fluorinated monoclinic HfO2(-111), with 18.3 F per nm², then modified (O replaced by 2 F: 2.3 per nm²), recoil ejection of HfF from the surface, kick along the outward normal to the group HfF as a whole, which has 4 Hf-F and 1 Hf-O bonds to the surface and whose Hf lies 2.01 Å below the highest atom, 1.31 nm² cell at 0 K by r2SCAN+rVV10 on r2SCAN geometries (remark: not checked against measurements) → rigid separation energy of neutral HfF from the surface (no atoms relaxed) 21.05 eV